Calculated properties

[r2SCAN] In2O3 with an amorphous structure, In atom (bonded to 5 O and 1 H; to 6 O without the defect; 1.95 Å from the defect) at an O vacancy holding one H (charge +1; as H on metal; the missing O was bonded to 3 In; nearest metals In at 2.1 Å, In at 2.2 Å, In at 2.3 Å, In at 3.1 Å and In at 3.2 Å) (remark: not checked against measurements; a learned potential made the glass; without the cell's charged background, about 0.2 eV higher per unit of positive charge; with the core hole its sign may differ): initial-state In 1s binding-energy shift (relative to its element's mean in the defect-free film) = 0.14 eV, initial-state In 1s binding-energy shift (relative to the same atom without the defect) = 0.34 eV
[r²SCAN on r²SCAN+rVV10 geometries] NH2- and NH-covered beta-phase Si3N4(0001) (6.0 and 6.0 per nm², respectively), Fe atom (in C4FeO4; bonded to 4 C, and to N of the surface) of the adsorbed product of the step Fe(CO)5 → Fe(CO)4* + CO, areal coverage of 0.67 per square nanometer (remark: the product may have lower forms): Bader charge of Fe (ground state) = 0.80 e
[DD-RSH-CAM] trigonal tellurium, fluorine on a lattice site (remark: an unsure finite-size correction; spin-orbit coupling matters here, and is left out; a charge may not be stable; this method missed its lab check): transition level below conduction band (+1/0) = 0.29 eV, transition level below conduction band (0/-1) = 0.29 eV
[rev-vdW-DF2] the reaction Si2H6* + I* → SiH3SiH2* + HI* on Sc/Si-terminated ScSi(010) (axes c < a < b) (remark: not checked against measurements): reaction energy (each species adsorbed separately) = 2.06 eV
[PBEsol on rescaled r²SCAN geometries] VSi2 (vanadium disilicide) in P6222, nitrogen trapped by the silicon vacancy, N adjacent to 1 Si and 3 V, including the cost of creating the Si vacancy, relative to gas-phase N2 and pure silicon (remark: not checked against measurements): solution energy (without zero-point energy) = 2.58 eV, solution energy (with zero-point energy from r2SCAN) = 2.59 eV
[r2SCAN] Mg and Sn co-doped wurtzite GaN (8.33% and 8.33% of cation sites, respectively), 0 GPa, one Ga40Mg4Sn4N48 quasirandom supercell, spatially uniform +P to −P switching through P6_3/mmc (remark: the same calculation in r2SCAN+rVV10 missed its lab check; real films switch at far lower fields): intrinsic coercive field from the path's steepest slope (forward) = 35.4 MV/cm, intrinsic coercive field from the path's steepest slope (backward) = 34.2 MV/cm
[HSE06 on r²SCAN geometries] underdense amorphous InGaZnO4 of density 5.53 g/cm³, O atom (bonded to 1 In, 1 Ga and 1 Zn; 3.04 Å from the defect) at an O vacancy holding one H (charge -1; as H on metal; the missing O was bonded to 1 Ga and 2 Zn; nearest metals Zn at 1.2 Å, Zn at 1.8 Å, Ga at 1.9 Å, Zn at 3.3 Å and Ga at 3.8 Å) (remark: such values missed their lab check; a learned potential made the glass; it may ionize in a larger cell; metals trap two of the electrons, and in HSE06 such forms are almost never as stable as charge +1): quadrupole coupling C_Q of ¹⁷O = 4.90 MHz
[PBEsol] halite-type ZnO with cobalt replacing 8.33% of the host cations, stress-free, Zn44Co4O48 SQS supercell, one configuration (remark: the same calculation in r2SCAN+rVV10 missed its lab check; a structure has almost no gap, so the k-mesh may be too coarse): energy relative to the wurtzite phase = 213.6 meV per formula unit
[HSE06-D3(BJ)//r²SCAN+rVV10] fluorinated α-Al2O3(0001), θ(F) = 10.2 nm⁻², ligand transfer F* + BCl3 → Cl* + BFCl2, which hands Cl to a top Al atom (originally bonded to 2 O and 2 F), lateral cell area of 1.37 nm² (remark: r2SCAN+rVV10 missed its lab check on barriers; a lower path may exist; the starting site has a lower form): activation barrier (from the adsorbed state) = 0.08 eV, transition-state energy (relative to the separated reactants) = -0.43 eV, reverse barrier (from the adsorbed products) = 0.32 eV
[CCSD(T)//ωB97X-D3(BJ)] the gas-phase dissociative ionization e⁻ + LaCl3(SMe2) → LaCl3⁺ + Me2S + 2 e⁻ (remark: not checked against measurements): thermochemical threshold energy at 0 K = 11.28 eV
[r²SCAN on HSE06 geometries] monoclinic hafnium oxide, silicon-calcium pair (Si_Hf–Ca_Hf), charge -1, spin 1/2, about C1 symmetry, nucleus: O with 1 Si at 1.83 Å and 2 Hf at 2.12 Å, 2.48 Å from the atom with the most spin (remark: this charge is never the stable one): quadrupole coupling eQVzz/h of ¹⁷O = -2.68 MHz, net spin on the atom (in its Voronoi cell) = 0.023 electrons
[r²SCAN + one-dimensional multiphonon theory with HSE06 coupling] sinoite (disilicon dinitride oxide), antimony-on-silicon substitution, overall spin moment 1 μB when the defect charge is -2, 0 μB when it is -3, metastable arrangement when it is -2 (remark: one charge is never the lowest (negative U); the same atoms are lower as another defect; the repulsion is overstated; such values missed their lab check badly, and real capture can be far faster): direct multiphonon capture cross-section at 300 K (electron capture at charge -2) = 6.2e-21 cm²
[r²SCAN+rVV10] planar-constrained hexagonal h-GaN with 8.33% of the cations replaced by Mg and 4.17% by Ta, stress-free, Ga42Mg4Ta2N48 SQS supercell, one configuration (remark: not checked against measurements): lattice constant a = 3.335 Å, lattice constant c = 4.659 Å
[ωB97X-D3(BJ)] product complex of the gas-phase ligand exchange Co(acac)2 + SiCl4 → Co(acac)Cl + SiCl3OC(CH3)(CHC(CH3)(O)), quartet; acac: acetylacetonate: Si-O distance (bond that the reaction forms) = 1.71 Å, Si-O Mayer bond order (bond that the reaction forms) = 1.76
[HSE06] substitutional V at the Si site near the interface between SiO2 and the polar faces of 4H-SiC, 1.3 Å from the SiO2/4H-SiC(000-1) interface (C face, interface 2), on the SiC side, site bonded to 4 C (remark: one site in one model): net spin moment (charge state -1) = 2 μB, length of the V atom's shortest bond, to C (charge state -1) = 2.001 Å, intrinsic atomic orbital (IAO) charge of the V atom (charge state -1) = 1.06 e, largest Hirshfeld spin of one atom, on V (charge state -1) = 1.78 μB
[rev-vdW-DF2] RhCl on O-precovered Rh(211) (15.0 O/nm²), simulation cell of 1.07 nm² in the surface plane (remark: this method missed its lab check on clean surfaces; the surface itself rearranges; the layer rearranges into a higher form than its reference, and a lower one may exist; the search may have missed a lower arrangement of the layer): formation energy (against Rh(s), HCl(g) and H2(g)) = 0.11 eV, change in adsorption energy from the clean surface (positive if weaker) = 1.28 eV